1. ordered CsI0.5Br0.5 [Fm-3m], -1.6% (001) biaxial strain: PBEsol0 calculated smallest direct gap 5.885 eV